{"formula": "monoclinic Cu₄Au₃Ga₂ intermetallic", "sg": "C2/m", "xc": "r2SCAN", "plasma energy [eV]": 7.03, "Fermi-surface rms average of v_F [×10⁵ m/s]": 10.2, "ρ_0 × λ [×10⁻¹⁶ Ω m²]": 10.5, "smallest principal plasma frequency [eV]": 6.65, "Drude plasma energy (maximum over directions) [eV]": 7.61, "ρλ product along the best axis [×10⁻¹⁶ Ω m²]": 8.97}
{"formula": "BaMgCuGe2", "sg": "I-4m2", "xc": "r2SCAN", "plasma energy [eV]": 4.02, "Fermi-surface rms average of v_F [×10⁵ m/s]": 6.98, "ρ_0 × λ [×10⁻¹⁶ Ω m²]": 21.7, "smallest principal plasma frequency [eV]": 3.62, "Drude plasma energy (maximum over directions) [eV]": 4.20, "ρλ product along the best axis [×10⁻¹⁶ Ω m²]": 20.6}
{"formula": "tetragonal LaMg₂Ag₄ intermetallic", "sg": "I4/mmm", "xc": "r2SCAN", "plasma energy [eV]": 4.90, "Fermi-surface rms average of v_F [×10⁵ m/s]": 5.86, "ρ_0 × λ [×10⁻¹⁶ Ω m²]": 13.1, "smallest principal plasma frequency [eV]": 4.76, "Drude plasma energy (maximum over directions) [eV]": 5.16, "ρλ product along the best axis [×10⁻¹⁶ Ω m²]": 11.3}
{"formula": "monoclinic manganese iridium selenide MnIrSe₄", "sg": "P2/m", "xc": "r2SCAN+rVV10", "plasma energy [eV]": 2.46, "Fermi-surface rms average of v_F [×10⁵ m/s]": 3.43, "ρ_0 × λ [×10⁻¹⁶ Ω m²]": 29.7, "smallest principal plasma frequency [eV]": 2.02, "Drude plasma energy (maximum over directions) [eV]": 2.77, "ρλ product along the best axis [×10⁻¹⁶ Ω m²]": 25.0}
{"formula": "tetragonal Ti₂CoNi₉ intermetallic", "sg": "P4/mmm", "xc": "r2SCAN", "plasma energy [eV]": 2.55, "Fermi-surface rms average of v_F [×10⁵ m/s]": 1.81, "ρ_0 × λ [×10⁻¹⁶ Ω m²]": 18.9, "smallest principal plasma frequency [eV]": 2.10, "Drude plasma energy (maximum over directions) [eV]": 2.74, "ρλ product along the best axis [×10⁻¹⁶ Ω m²]": 15.5}
{"formula": "orthorhombic Ca₈Rh₃Pd₂ intermetallic", "sg": "Cmmm", "xc": "r2SCAN", "plasma energy [eV]": 2.71, "Fermi-surface rms average of v_F [×10⁵ m/s]": 3.66, "ρ_0 × λ [×10⁻¹⁶ Ω m²]": 25.8, "smallest principal plasma frequency [eV]": 2.50, "Drude plasma energy (maximum over directions) [eV]": 2.85, "ρλ product along the best axis [×10⁻¹⁶ Ω m²]": 23.8}
{"formula": "CaAu4Sn5", "sg": "Immm", "xc": "r2SCAN", "plasma energy [eV]": 4.30, "Fermi-surface rms average of v_F [×10⁵ m/s]": 6.90, "ρ_0 × λ [×10⁻¹⁶ Ω m²]": 19.7, "smallest principal plasma frequency [eV]": 3.35, "Drude plasma energy (maximum over directions) [eV]": 5.28, "ρλ product along the best axis [×10⁻¹⁶ Ω m²]": 14.2}
{"formula": "MgHfPd3", "sg": "Cm", "xc": "r2SCAN", "plasma energy [eV]": 4.46, "Fermi-surface rms average of v_F [×10⁵ m/s]": 5.04, "ρ_0 × λ [×10⁻¹⁶ Ω m²]": 13.2, "smallest principal plasma frequency [eV]": 4.24, "Drude plasma energy (maximum over directions) [eV]": 4.61, "ρλ product along the best axis [×10⁻¹⁶ Ω m²]": 12.3}
{"formula": "tetragonal calcium palladium gallium silicide Ca₂Pd₄GaSi₃", "sg": "P4̄m2", "xc": "r2SCAN", "plasma energy [eV]": 5.15, "Fermi-surface rms average of v_F [×10⁵ m/s]": 6.16, "ρ_0 × λ [×10⁻¹⁶ Ω m²]": 11.9, "smallest principal plasma frequency [eV]": 4.26, "Drude plasma energy (maximum over directions) [eV]": 5.54, "ρλ product along the best axis [×10⁻¹⁶ Ω m²]": 9.88}
{"formula": "orthorhombic BaCaAg₃ intermetallic", "sg": "Cmcm", "xc": "r2SCAN", "plasma energy [eV]": 3.89, "Fermi-surface rms average of v_F [×10⁵ m/s]": 5.93, "ρ_0 × λ [×10⁻¹⁶ Ω m²]": 20.6, "smallest principal plasma frequency [eV]": 3.45, "Drude plasma energy (maximum over directions) [eV]": 4.42, "ρλ product along the best axis [×10⁻¹⁶ Ω m²]": 16.0}
{"formula": "tetragonal TaCrPt₆ intermetallic", "sg": "P4/mmm", "xc": "r2SCAN", "plasma energy [eV]": 3.52, "Fermi-surface rms average of v_F [×10⁵ m/s]": 3.50, "ρ_0 × λ [×10⁻¹⁶ Ω m²]": 15.9, "smallest principal plasma frequency [eV]": 3.14, "Drude plasma energy (maximum over directions) [eV]": 3.69, "ρλ product along the best axis [×10⁻¹⁶ Ω m²]": 14.7}
{"formula": "hexagonal Pd₂Cu intermetallic", "sg": "P6₃/mmc", "xc": "r2SCAN", "plasma energy [eV]": 4.27, "Fermi-surface rms average of v_F [×10⁵ m/s]": 2.86, "ρ_0 × λ [×10⁻¹⁶ Ω m²]": 10.3, "smallest principal plasma frequency [eV]": 3.45, "Drude plasma energy (maximum over directions) [eV]": 5.56, "ρλ product along the best axis [×10⁻¹⁶ Ω m²]": 5.90}
{"formula": "Sc3Fe4Si4", "sg": "Immm", "xc": "r2SCAN", "plasma energy [eV]": 1.93, "Fermi-surface rms average of v_F [×10⁵ m/s]": 1.82, "ρ_0 × λ [×10⁻¹⁶ Ω m²]": 26.0, "smallest principal plasma frequency [eV]": 1.71, "Drude plasma energy (maximum over directions) [eV]": 2.29, "ρλ product along the best axis [×10⁻¹⁶ Ω m²]": 18.8}
{"formula": "orthorhombic Ca₆MgGa₅ intermetallic", "sg": "Cmmm", "xc": "r2SCAN", "plasma energy [eV]": 4.70, "Fermi-surface rms average of v_F [×10⁵ m/s]": 6.66, "ρ_0 × λ [×10⁻¹⁶ Ω m²]": 15.8, "smallest principal plasma frequency [eV]": 3.81, "Drude plasma energy (maximum over directions) [eV]": 5.12, "ρλ product along the best axis [×10⁻¹⁶ Ω m²]": 13.2}
{"formula": "cubic Pt₃In₇ intermetallic", "sg": "Im3̄m", "xc": "r2SCAN", "plasma energy [eV]": 4.60, "Fermi-surface rms average of v_F [×10⁵ m/s]": 9.17, "ρ_0 × λ [×10⁻¹⁶ Ω m²]": 21.9}
{"formula": "tetragonal LaPt₂Zn₄ intermetallic", "sg": "P4₂/mnm", "xc": "r2SCAN", "plasma energy [eV]": 4.60, "Fermi-surface rms average of v_F [×10⁵ m/s]": 5.92, "ρ_0 × λ [×10⁻¹⁶ Ω m²]": 14.8, "smallest principal plasma frequency [eV]": 4.23, "Drude plasma energy (maximum over directions) [eV]": 5.26, "ρλ product along the best axis [×10⁻¹⁶ Ω m²]": 11.8}
{"formula": "tetragonal calcium gold germanide Ca₅Au₄Ge", "sg": "P4/mmm", "xc": "r2SCAN", "plasma energy [eV]": 5.55, "Fermi-surface rms average of v_F [×10⁵ m/s]": 7.08, "ρ_0 × λ [×10⁻¹⁶ Ω m²]": 12.4, "smallest principal plasma frequency [eV]": 3.97, "Drude plasma energy (maximum over directions) [eV]": 6.18, "ρλ product along the best axis [×10⁻¹⁶ Ω m²]": 9.85}
{"formula": "La2Ir4AuGe3", "sg": "P-4m2", "xc": "r2SCAN", "plasma energy [eV]": 3.24, "Fermi-surface rms average of v_F [×10⁵ m/s]": 4.02, "ρ_0 × λ [×10⁻¹⁶ Ω m²]": 20.2, "smallest principal plasma frequency [eV]": 1.81, "Drude plasma energy (maximum over directions) [eV]": 3.76, "ρλ product along the best axis [×10⁻¹⁶ Ω m²]": 15.3}
{"formula": "BiIn2Te3", "sg": "Immm", "xc": "r2SCAN+rVV10", "plasma energy [eV]": 4.30, "Fermi-surface rms average of v_F [×10⁵ m/s]": 6.76, "ρ_0 × λ [×10⁻¹⁶ Ω m²]": 19.9, "smallest principal plasma frequency [eV]": 3.95, "Drude plasma energy (maximum over directions) [eV]": 4.78, "ρλ product along the best axis [×10⁻¹⁶ Ω m²]": 17.0}
{"formula": "orthorhombic HfTaNb₃ intermetallic", "sg": "Cmcm", "xc": "r2SCAN", "plasma energy [eV]": 6.05, "Fermi-surface rms average of v_F [×10⁵ m/s]": 4.24, "ρ_0 × λ [×10⁻¹⁶ Ω m²]": 6.07, "smallest principal plasma frequency [eV]": 4.67, "Drude plasma energy (maximum over directions) [eV]": 6.67, "ρλ product along the best axis [×10⁻¹⁶ Ω m²]": 5.06}
{"formula": "tetragonal strontium nickel rhodium arsenide Sr₂NiRh₄As₃", "sg": "P4̄m2", "xc": "r2SCAN", "plasma energy [eV]": 2.83, "Fermi-surface rms average of v_F [×10⁵ m/s]": 3.27, "ρ_0 × λ [×10⁻¹⁶ Ω m²]": 22.0, "smallest principal plasma frequency [eV]": 2.38, "Drude plasma energy (maximum over directions) [eV]": 3.02, "ρλ product along the best axis [×10⁻¹⁶ Ω m²]": 19.3}
{"formula": "orthorhombic Ti₆MoZn₅ intermetallic", "sg": "Cmmm", "xc": "r2SCAN", "plasma energy [eV]": 2.49, "Fermi-surface rms average of v_F [×10⁵ m/s]": 2.12, "ρ_0 × λ [×10⁻¹⁶ Ω m²]": 17.7, "smallest principal plasma frequency [eV]": 1.84, "Drude plasma energy (maximum over directions) [eV]": 2.95, "ρλ product along the best axis [×10⁻¹⁶ Ω m²]": 12.9}
{"formula": "cubic CaYRh₂ intermetallic", "sg": "Fm3̄m", "xc": "r2SCAN", "plasma energy [eV]": 5.84, "Fermi-surface rms average of v_F [×10⁵ m/s]": 8.73, "ρ_0 × λ [×10⁻¹⁶ Ω m²]": 12.8}
{"formula": "Nb6W5Al", "sg": "Immm", "xc": "r2SCAN", "plasma energy [eV]": 4.54, "Fermi-surface rms average of v_F [×10⁵ m/s]": 4.81, "ρ_0 × λ [×10⁻¹⁶ Ω m²]": 12.3, "smallest principal plasma frequency [eV]": 4.19, "Drude plasma energy (maximum over directions) [eV]": 4.70, "ρλ product along the best axis [×10⁻¹⁶ Ω m²]": 11.1}